Simulation summary

compound  symmetry  system  method  remark  average DOS within approximately ±0.2 eV of the Fermi level [states/eV per atom]  degree of spin polarisation around E_F [%]  max. atomic spin moment m_s [μB]
(001) tetragonal AlCo₈ surface  I4/mmm, No. 139  5.2 Å thick film  HSE06  doubtful: the cells may be in different spin or electronic states, so their differences needn't come from the stated change  0.185  73.20  2.152